First-principles data

Within r²SCAN, cubic YLu3Ni16Cd4 (P-43m) is found to have a ΔE_f of -0.34 eV atom⁻¹.